Simulation summary

Ag6Cu (R-3, No. 148); EAM (force field); elastic stiffness coefficient c44 29.03 GPa; Poisson's ratio (Hill) 0.364; longitudinal acoustic velocity (polycrystalline average) 3.934 km/s; polycrystalline shear wave velocity 1.817 km/s; Debye temperature ΘD from the average sound velocity 239.4 K